| Crystal | Space group | Theory | Average volume per atom [Å³/atom] |
|---|---|---|---|
| ZrHfSr2N4 | R-3m | HSE | 14.3 |